A neutral Mg vacancy (site 2 of 2) in Mg3Zn2O5 (C2/m) (30-atom cell, from the pure elements) was studied in rSCAN (remark: doubtful: it includes the strain energy of another functional's geometry), where its E$_f$ equals 8.00 eV.
Within PET-OMAD-S (machine-learned potential), neutral antisite antimony on the aluminum sublattice (SbAl) (site 2 of 2) in monoclinic ordered Ga$_{0.2}$Al$_{0.8}$Sb (Cm) (relative to the pure elements, supercell of 50 atoms) is found to have an E$_f$ of 1.08 eV.
Within MACE-MPA-0 (machine-learned potential), a neutral vacancy on the tungsten sublattice (V(W)) in NbWTe4 (P-6m2) (24-atom cell, from the pure elements) (remark: doubtful: it includes the strain energy of another functional's geometry) is found to have an E$_f$ of 1.24 eV.
Within DFT (r2SCAN), a neutral missing boron atom (VB) in orthorhombic ruthenium diboride (supercell of 24 atoms, under boron-rich conditions) is found to have an E$_f$ of 1.23 eV.
Within DFT (PBEsol), a neutral interstitial oxygen atom (O$_{i}$) in hexagonal ScAl$_3$C$_3$ (P6$_3$/mmc) (relative to the pure elements, supercell of 42 atoms) is found to have an E$_f$ of 0.56 eV.
Within optB88-vdW, neutral antisite tungsten on the niobium sublattice (WNb) in hexagonal NbWS$_2$Se$_2$ (P$\bar{6}$m2) (relative to the pure elements, supercell of 24 atoms) (remark: doubtful: it includes the strain energy of another functional's geometry) is found to have an E$_f$ of 0.82 eV.
Neutral antisite germanium on the gallium sublattice (GeGa) (6-fold site) in monoclinic GaAlGeO$_5$ (Pc) (relative to the pure elements, supercell of 32 atoms) was studied in DFT (PBEsol) (remark: doubtful: it includes the strain energy of another functional's geometry), where its E$_f$ equals 2.19 eV.
Within PET-OMat-S (machine-learned potential), neutral antisite indium on the gallium sublattice (InGa) in cubic ordered In$_{0.75}$Ga$_{0.25}$N (P$\bar{4}$3m) (relative to the pure elements, supercell of 32 atoms) is found to have an E$_f$ of 0.97 eV.
A neutral missing oxygen atom (VO) (next to 2 Ge and 1 Sn) in orthorhombic ordered Sn$_{0.5}$Ge$_{0.5}$O$_2$ (Pnc2) (relative to the pure elements, supercell of 24 atoms) was studied in DFT (PBE), where its E$_f$ equals 3.73 eV.
Neutral antisite zinc on the hafnium sublattice (ZnHf) in C15 HfZn$_2$ (supercell of 24 atoms, under hafnium-rich conditions) was studied in DFT (PBE), where its E$_f$ equals 0.67 eV.
A neutral S interstitial in rock-salt CdS (Fm-3m) (32-atom cell, S-rich) was studied in DFT (r2SCAN), where its E$_f$ equals 1.62 eV.
A neutral missing indium atom (VIn) in tetragonal YSc$_2$InN$_4$ (I$\bar{4}$m2) (relative to the pure elements, supercell of 32 atoms) was studied in PET-OMat-S (machine-learned potential), where its E$_f$ equals 3.91 eV.
A neutral interstitial hydrogen atom (H$_{i}$) in orthorhombic potassium tetrafluoronickelate(II) (Fmmm) (relative to the pure elements, supercell of 28 atoms) was studied in DFT (r2SCAN) (remark: doubtful: it includes the strain energy of another functional's geometry), where its E$_f$ equals 2.82 eV.
A neutral missing lithium atom (VLi) (next to 4 Ga, 4 Li and 6 Rh) in tetragonal Li$_2$RhGa (I$\bar{4}$m2) (32-atom supercell at -3% equibiaxial strain parallel to (001), pure elements as reservoirs) was studied in DFT (PBEsol) (remark: doubtful), where its E$_f$ equals 1.11 eV.
A neutral missing oxygen atom (VO) (next to 2 Ta) in trigonal K$_3$Ta$_2$NbO$_9$ (P$\bar{3}$m1) (relative to the pure elements, supercell of 30 atoms) was studied in DFT (PBE), where its E$_f$ equals 5.51 eV.
A neutral missing zinc atom (VZn) (next to 2 S and 2 Se) in orthorhombic ordered ZnS$_{0.75}$Se$_{0.25}$ (Amm2) (relative to the pure elements, supercell of 48 atoms) was studied in r²SCAN+D3(BJ) (remark: doubtful), where its E$_f$ equals 3.93 eV.